Ta-In compound Ta3In in P4/mmm, no. 123, +0.8% axial strain in the [001] direction by r²SCAN → resistivity times mean free path, ρλ (in the basal plane) 13.52 10⁻¹⁶ Ω m², resistivity times mean free path, ρλ (along c) 29.12 10⁻¹⁶ Ω m², energy relative to the unstrained cell 0.515 meV/atom, uniaxial stress, positive in tension 1.171 GPa
Ru-Ir compound RuIr2 in P-3m1, no. 164 by LDA → resistivity times mean free path, ρλ (in the basal plane) 3.686 10⁻¹⁶ Ω m², resistivity times mean free path, ρλ (along c) 4.921 10⁻¹⁶ Ω m²
Ni-In compound NiIn2 in P4/mmm, no. 123 by r²SCAN → resistivity times mean free path, ρλ (in the basal plane) 10.19 10⁻¹⁶ Ω m², resistivity times mean free path, ρλ (along c) 8.824 10⁻¹⁶ Ω m²
hafnium gallium carbide (Hf2GaC) in R-3m, no. 166 by r²SCAN → resistivity times mean free path, ρλ (in the basal plane) 13.04 10⁻¹⁶ Ω m², resistivity times mean free path, ρλ (along c) 40.82 10⁻¹⁶ Ω m², energy relative to the P63/mmc structure 20.17 meV/atom